Simulation summary

We ran GGA-PBE on O4VW (I-4m2) and found that its density of electronic states g(E) within roughly 0.2 eV on either side of the Fermi level is 0.342 states/eV per atom. When HfO8Ta2Zn (P2) is calculated with GGA-PBE, the electron band mass is 1.46 m_0. When CuRh2 (I4/mcm) ((100) plane strained biaxially by +1.5%) is calculated with r²SCAN, the density of electronic states g(E) within roughly 0.2 eV on either side of the Fermi level is 0.872 states/eV per atom, the degree of spin polarisation around EF is -57.35 % and the largest on-site spin moment is 1.148 μ_B. We ran r²SCAN on HgMgS2 (P-4m2) ((001) plane strained biaxially by -1.2%) and found that its calculated minimum direct band gap is 1.437 eV. We ran rev-vdW-DF2 on BCd2O6V (R3) (remark: doubtful: it includes the strain energy of another functional's geometry) and found that its formation energy per atom is -1.91 eV atom⁻¹. We ran MACE-MPA-0 (machine-learned potential) on MgWO4 (I41/amd) and found that its lowest Γ-point phonon frequency excluding acoustic modes (imaginary reported as negative) is -62.70 cm-1. When Cu3GaIn2O6 (P-3m1) is calculated with MACE-MPA-0 (machine-learned potential), the GH is 39.64 GPa, the Young's modulus (Voigt–Reuss–Hill average) is 107.4 GPa, the single-crystal elastic constant C11 is 167.2 GPa, the single-crystal elastic constant C12 is 80.59 GPa, the single-crystal elastic constant C13 is 84.01 GPa and the single-crystal elastic constant C33 is 315.8 GPa. We ran GGA-PBE on B6Ba (Pm-3m) ((110) plane strained biaxially by -3.6%) and found that its calculated energy gap is 0.00 eV.